DFT results

## TaAu, (101) slab, around 12 Å thick, {111} surface in the parent cubic setting
GAM results
vacuum work function: 4.57 eV

## (101) Mg2Sc2Ir4B surface in I4/mmm, 14.0 Å slab
HSE12s results
vacuum work function: 4.08 eV

## Y6Al2C, (111) slab, around 11 Å in thickness, indices relative to the ordered structure's axes
r2SCAN meta-GGA results
vacuum work function: 3.62 eV

## HfCu2Al in P63/mmc, (10-10) surface, 7.2 Å film
GGA-PBEsol results
vacuum work function: 4.08 eV

## (10-10) AuGa surface in P63/mmc, 10.0 Å slab
GGA-PBEsol results
vacuum work function: 4.28 eV

## (10-11) Ni6ZnGa8 surface in R-3, 11.1 Å slab
r2SCAN meta-GGA results
vacuum work function: 4.61 eV

## (001) La4YSe5 surface in I4/m, 6.0 Å slab
HSE06 hybrid DFT results
vacuum work function: 2.68 eV

## Y4AgIn in P4/mmm, (110) surface, 10.0 Å film
HSE06 hybrid DFT results
vacuum work function: 3.08 eV

## (001) Mg2Pd2Ga3 surface in C2/m, 12.4 Å slab
r2SCAN meta-GGA results
vacuum work function: 4.16 eV

## (110) AgIn4 surface in I4/m, 9.8 Å slab
r2SCAN meta-GGA results
remark: doubtful: the cells may differ in a second way, such as a distortion that only some of them made, so their differences needn't come from the stated change
vacuum work function: 3.92 eV

## (100) LaPdCuSn2 surface in P4/nmm, 9.0 Å slab
HSE06 hybrid DFT results
vacuum work function: 4.16 eV

## (001) WP4 surface in C2/c, 5.4 Å slab
rMS-RPBEl results
vacuum work function: 4.99 eV

## (100) Pd2CuAl surface in I4/mmm, 12.0 Å slab
vdW-DF2 results
vacuum work function: 4.64 eV

## (110) Zr5Zn surface in P4/mmm, 6.7 Å slab
HSE06 hybrid DFT results
vacuum work function: 3.86 eV

## (110) ScAgCuIn surface in F-43m, 13.8 Å slab
HSE12 results
vacuum work function: 4.13 eV

## (010) Mo3CoNi2Si3 surface in Imm2, 8.1 Å slab
r2SCAN meta-GGA results
vacuum work function: 4.68 eV

## Ce2Pd2Cd, (100) slab, ~12 Å thick, outermost Ce replaced by La
BEEF-vdW results
remark: doubtful
vacuum work function: 2.97 eV

## Hf2SSe3, As substituting for S in a sheet, 25% As
HSE06 hybrid DFT results
remark: doubtful
vacuum work function: 6.18 eV

## (110) Sc4Zr5 surface in I4/mmm, 20.2 Å slab
HSE06 hybrid DFT results
vacuum work function: 2.89 eV

## (010) UReB4 surface in Cmmm, 4.6 Å slab
N12 results
vacuum work function: 2.96 eV

## BaAgSb, (100) slab, thickness ≈ 7 Å, indices referred to the ordered cell, Au substituted for the outermost Ag
HISS results
remark: doubtful: this k-mesh is coarse for a metal
vacuum work function: 3.38 eV

## (001) LaPdIn2 surface in Cmcm, 7.5 Å slab
GGA-PBEsol results
vacuum work function: 3.85 eV

## AuAg in Pmma, (001) surface, 15.0 Å film
HSE06 hybrid DFT results
vacuum work function: 4.83 eV

## (010) NbRh surface in P21/m, 6.8 Å slab
HSE06 hybrid DFT results
vacuum work function: 4.56 eV